formula; system; functional; remark; Arrhenius activation energy of molecular desorption (250 °C) [eV]; log10 of the rate constant of molecular desorption in s⁻¹ (150 °C); log10 of the rate constant of molecular desorption in s⁻¹ (250 °C)
amorphous HfO2 with 6.7 OH/nm²; "HfCl4 adsorbed on a full inhibitor layer of pinacolborane (bound by HBpin + H* → BC6H12O2* + H2; 3.3 per nm²), less one molecule per cell,, 1.19 nm² cell"; transition-state theory on rev-vdW-DF2//r2SCAN+rVV10; "not checked against measurements; it binds more strongly between the inhibitors; one patch of a glass that a learned potential made; with estimated vibrations"; 0.41; 11.5; 12.5